At the GGA-PBEsol level, a-Ti60Si15O25 (from a melt-quench simulation) (remark: a learned potential made the glass) shows a typical Si–Si nearest-neighbor distance of 3.21 Å, a representative nearest-O distance for Si atoms of 3.10 Å, a representative nearest-Ti distance for Si atoms of 2.50 Å, a typical O–O nearest-neighbor distance of 2.60 Å, a representative nearest-Ti distance for O atoms of 1.98 Å and a typical Ti–Ti nearest-neighbor distance of 2.72 Å.
According to GGA-PBEsol, a-Mo48Si12O40 (from a melt-quench simulation) (remark: its elements have begun to separate, so it may depend on the cell's size; a learned potential made the glass) has a typical Si–Si nearest-neighbor distance of 3.02 Å, a representative nearest-O distance for Si atoms of 1.66 Å, a representative nearest-Mo distance for Si atoms of 2.65 Å, a typical O–O nearest-neighbor distance of 2.55 Å, a representative nearest-Mo distance for O atoms of 2.07 Å and a typical Mo–Mo nearest-neighbor distance of 2.52 Å.
At the GGA-PBEsol level, a-Mo48Si12N40 (from a melt-quench simulation) (remark: a learned potential made the glass) shows a typical Si–Si nearest-neighbor distance of 2.96 Å, a representative nearest-N distance for Si atoms of 1.80 Å, a representative nearest-Mo distance for Si atoms of 2.50 Å, a typical N–N nearest-neighbor distance of 2.66 Å, a representative nearest-Mo distance for N atoms of 2.02 Å and a typical Mo–Mo nearest-neighbor distance of 2.68 Å.
At the GGA-PBEsol level, a-Ti36Si24O40 (from a melt-quench simulation) (remark: its elements have begun to separate, so it may depend on the cell's size; a learned potential made the glass) shows a typical Si–Si nearest-neighbor distance of 2.39 Å, a representative nearest-Ti distance for Si atoms of 2.57 Å, a representative nearest-O distance for Si atoms of 3.04 Å, a typical Ti–Ti nearest-neighbor distance of 2.91 Å, a representative nearest-O distance for Ti atoms of 1.93 Å and a typical O–O nearest-neighbor distance of 2.52 Å.